{"compound": "Sn4PbSe5", "space_group": "I4/mmm", "system": "(001) biaxial strain, ε = +1.2%", "method": "r2SCAN", "strain energy [meV atom⁻¹]": 3.195, "average in-plane stress (tensile positive) [GPa]": 1.556}
{"compound": "GaInCu2Se4", "space_group": "I-4", "system": "(001) biaxial strain, ε = +1%", "method": "PET-MAD-S 1.6 (machine-learned potential)", "strain energy [meV atom⁻¹]": 0.898, "average in-plane stress (tensile positive) [GPa]": 0.612}